First-principles data

DD-PBE0 on HSE06 geometries gives the complex formed by Hf at the In position and interstitial O in bixbyite In$_{2}$O$_{3}$ (Ia$\bar{3}$) (charge 0, spin 1/2, on the In site with 6 O at a mean 2.19 Å, about C1 symmetry, nucleus: In with 6 O at 2.13 to 2.27 Å, 3.11 Å from the atom with the most spin) (remark: this charge is never the stable one; the isotropic part lacks core polarization) a ¹¹⁵In isotropic hyperfine constant of -45.6 MHz and a b(¹¹⁵In) (A∥ = a + 2b) of -1.26 MHz.
r2SCAN on HSE06 geometries predicts that the complex formed by Se at the P position and a P-site vacancy in zinc blende InP (charge +1, spin 1/2, about C1 symmetry, nucleus: In with 4 P at 2.55 to 2.57 Å, 8.4 Å from the atom with the most spin) (remark: this charge is never the stable one; the isotropic part lacks core polarization; in a test radical the isotropic part was over 25% off the all-electron value) has a ¹¹⁵In isotropic hyperfine constant of 114 MHz and a b(¹¹⁵In) (A∥ = a + 2b) of 7.14 MHz.